We ran HSE06 on TlCeBr6 (space group R-3) and found that its theoretical minimum direct band gap is 0.69 eV.
When orthorhombic CaZnOSe (space group Cmc2₁, No. 36) is calculated with r2SCAN, the theoretical minimum direct band gap is 2.67 eV.
When CsAcF4 (space group P4/mmm) is calculated with r2SCAN, the theoretical minimum direct band gap is 6.97 eV and the theoretical energy gap including spin-orbit interaction is 6.73 eV.
When cubic MnGeF₆ (space group Fm3̄m, No. 225) is calculated with r²SCAN+U, the theoretical minimum direct band gap is 3.87 eV.
We ran HSE06 on triclinic C₁₀H₆N₂O₄S (space group P1̄, No. 2) and found that its theoretical minimum direct band gap is 2.50 eV and its theoretical energy gap including spin-orbit interaction is 2.45 eV.
We ran HSE06 on LiPr2IrO6 (space group P21/c) (remark: 4f levels left out) and found that its theoretical minimum direct band gap is 1.57 eV.
We ran HSE06 on Ba3La2Cr2Ti3O15 (space group Cmmm) and found that its theoretical minimum direct band gap is 2.88 eV.
We ran HSE06 on rhombohedral AgAsP₂Se₆ (space group R3̄, No. 148) and found that its theoretical minimum direct band gap is 1.92 eV and its theoretical energy gap including spin-orbit interaction is 1.80 eV.
We ran HSE06 on triclinic RbPdHCl₆ (space group P1̄, No. 2) and found that its theoretical minimum direct band gap is 2.33 eV and its theoretical energy gap including spin-orbit interaction is 2.06 eV.
When iodopyromorphite (Pb₅(PO₄)₃I) is calculated with HSE06, the theoretical minimum direct band gap is 3.17 eV, the theoretical energy gap including spin-orbit interaction is 2.65 eV and the theoretical minimum direct band gap with spin-orbit coupling is 2.65 eV.
When monoclinic Fr₂RaNb₂O₇ (space group C2/m, No. 12) is calculated with HSE06, the theoretical minimum direct band gap is 4.13 eV, the theoretical energy gap including spin-orbit interaction is 3.73 eV and the theoretical minimum direct band gap with spin-orbit coupling is 3.95 eV.
We ran HSE06 on rhombohedral Dy₆IrO₁₂ (space group R3̄, No. 148) (remark: 4f levels left out) and found that its theoretical minimum direct band gap is 2.13 eV.